First-principles data

DFT (r2SCAN) run on In3Ga4 (Pbcm) finished: ωp,mid/ωp,max (principal values) = 0.99, α_sol (flat surface) = 11 %, visible light transmittance of a film 10 nm thick = 11 %, LSPR quality factor −ε′/ε″ (λ = 633 nm) = 2.18, R(633 nm) = 89 %, reflectance difference between polarizations at 633 nm = 1 points
r2SCANh run on KNb3O6(SeO3)2 (R32) finished: magnetization M = 0.00 μB per atom
Boltzmann equation in r2SCAN+U run on ZnNi3O4 (Pm-3m), temperature: 300, grain: 20 finished: mean phonon Γ/ω at room temperature (r2SCAN+U BTE) = 2.03 %, wave-like tunneling fraction of the lattice thermal conductivity at room temperature from the Boltzmann transport equation with r2SCAN+U = 1.57 %
DFT (r2SCAN) run on (210)-oriented HfZrSb surface (Pnma) finished: electron work function = 3.98 eV